With DFT-HSE06, we obtain for Si$_{4}$SeS$_{3}$ (space group P1, No. 1) (remark: doubtful: it includes the strain energy of another functional's geometry) an energy of formation of -0.4 eV/atom.
With r2SCAN+rVV10, we obtain for Bi substituting for As in ScAsS3 (space group Pnma) (1 in 8) (remark: doubtful: it includes the strain energy of another functional's geometry) a substitution energy of -0.9 eV.
Calculations on TaZn$_{3}$ (space group P6$_{3}$/mmc, No. 194) with r2SCAN+SOC yield a density of states within about 0.4 eV of the Fermi level of 0.334 states/eV per atom.
With PET-MAD-S 1.6 (machine-learned potential), we obtain for neutral iridium on the niobium site in NbIr$_{2}$Rh (space group P4/mmm, No. 123) (32-atom supercell, referenced to the pure elements) a defect formation energy of 3.4 eV.
With PET-OMat-S (machine-learned potential), we obtain for Ir$_{4}$AlIn$_{2}$Sn$_{3}$ (space group P2/m, No. 10) a volume of 19 Å³/atom.
Calculations on a (10$\bar{1}$1) slab of Co$_{2}$NiCu$_{2}$ (space group R$\bar{3}$m, No. 166) (6.4 Å thick) with DFT-PBEsol yield a surface energy of 2.5 J/m2.
Calculations on a (010) slab of MgSc$_{6}$Cu$_{5}$ (space group Cmmm, No. 65) (13.8 Å thick) with DFT-r2SCAN yield a mean distance to the nearest neighbour of 2.705 Å, a distance between the film's outermost nuclei of 11.90 Å and a shortest distance between two atoms of 2.657 Å.
With DFT-PBEsol, we obtain for Ca4ZnAl (space group P4/mmm) a density of states within about 0.2 eV of the Fermi level of 0.759 states/eV per atom, a shear modulus (Hill average) of 17.03 GPa, a Young's modulus (Hill average) of 42.26 GPa, an elastic constant C11 of 49.97 GPa, an elastic constant C12 of 12.67 GPa and an elastic constant C13 of 21.75 GPa.